Simulation summary

formula; symmetry; system; functional; remark; ¹⁷O HFC principal value Aii (lowest in magnitude) [MHz]; ¹⁷O HFC principal value Aii (second largest in magnitude) [MHz]; ¹⁷O A-tensor eigenvalue of largest magnitude [MHz]; core contribution to the ¹⁷O Fermi contact term [MHz]
m-zirconium dioxide; -; pair made of La substituting for Zr and Al substituting for Zr (La_{Zr}–Al_{Zr}), charge -1, spin 1/2, about C1 symmetry, nucleus: O with 1 O at 2.12 Å and 3 Zr at 2.13 to 2.17 Å, 2.12 Å from the atom with the most spin; HSE06; this charge is never the stable one; 2.87; 3.20; -228; 66.2
monoclinic hafnia; P2_1/c; pair made of Nb substituting for Hf and In substituting for Hf (Nb_{Hf}–In_{Hf}), charge +1, spin 1/2, about C1 symmetry, nucleus: O with 3 Hf at 2.04 to 2.15 Å, 2.73 Å from the atom with the most spin; HSE06; -; 0.13; 0.53; -30.2; 8.53
β-gallium(III) oxide; -; pair made of Zn substituting for Ga and Fe substituting for Ga (Zn_{Ga}–Fe_{Ga}), charge +1, spin 3/2, on the Ga site with 4 O at a mean 1.84 Å and the Ga site with 6 O at a mean 2.00 Å, about C1 symmetry, nucleus: O with 1 Fe at 1.72 Å, 1 Zn at 2.07 Å and 1 Ga at 2.10 Å, 1.72 Å from the atom with the most spin; HSE06; the ground state is unsure; 14.8; -15.2; -36.5; 10.9
magnesia; Fm-3m; Os substituting for Mg (Os_{Mg}), charge +1, spin 1/2, about D4h symmetry, nucleus: O with 1 Os at 2.07 Å and 5 Mg at 2.13 to 2.16 Å, 2.07 Å from the atom with the most spin, mean of 4 alike; HSE06; -; 4.82; 6.96; -20.3; 5.43
α-aluminum oxide; -; pair made of N substituting for O and Hf substituting for Al (N_{O}–Hf_{Al}), charge -1, spin 1/2, about C1 symmetry, nucleus: O with 3 Al at 1.79 to 1.99 Å and 1 Hf at 2.08 Å, 2.08 Å from the atom with the most spin; HSE06; -; 7.63; 8.83; -9.02; 2.90
bixbyite indium(III) oxide; Ia-3; Rh substituting for In (Rh_{In}), charge +2, spin 1, on the In site with 6 O at a mean 2.18 Å, about Ci symmetry, nucleus: O with 4 In at 2.10 to 2.29 Å, 3.99 Å from the atom with the most spin, mean of 2 alike; HSE06; -; -0.02; -2.26; -5.80; 2.26
α-quartz SiO2; P3221; F on O's site next to Hf on Si's site, charge 0, spin 1/2, about C1 symmetry, nucleus: O with 2 Si at 1.61 to 1.62 Å, 1.61 Å from the atom with the most spin; HSE06; this charge is never the stable one; -22.5; -22.8; -38.0; 3.39